DFT results

Crystal	Space group	System	Functional	Remark	Result
Pt8W	I4/mmm	-	HSE06	-	density of states within about 0.2 eV of the Fermi level 0.646 states/eV per atom
IrRbTe2	P6_3/mmc	-	r²SCAN	doubtful: two programs disagree under PBEsol	energy of formation -0.62 eV/atom
ZrTi3S8	R-3m	-	PBEsol	without LO-TO splitting	top optical phonon 373 cm-1
RhTa5	P4/mmm	under biaxial strain of -1% in the (001) plane	PBEsol+DMFT	-	largest lasting moment of a d shell in the paramagnet 0.000 μB; largest instantaneous moment of a d shell 1.256 μB; mass enhancement of the quasiparticles 1.014
AuPdZr4	Cmmm	-	r²SCAN	-	volume 20.6 Å³/atom
ZrNbCSn	P-3m1	-	PET-MAD-S 1.6 (machine-learned potential)	-	lowest optical phonon at the zone centre (negative if imaginary) 59.78 cm⁻¹
SnIrZrLi	F-43m	-	HSE06	-	theoretical band gap 2.20 eV
BiSnCu4	F-43m	-	r2SCAN+SOC	-	energy of formation 0.22 eV/atom
PbLaSbO6	P312	under biaxial strain of +1% in the (11-20) plane	SCAN	-	energy relative to the unstrained cell 1.361 meV/atom; mean in-plane stress, positive in tension 1.649 GPa
SrCaCu2	Fm-3m	-	r2SCAN+SOC	-	volume 24.3 Å³/atom
MgSbO3	R-3	-	PBEsol	-	volume 12.4 Å³/atom
ordered Si0.25Ge0.75S2	P1	-	r2SCAN+D3(BJ)	-	volume 23.9 Å³/atom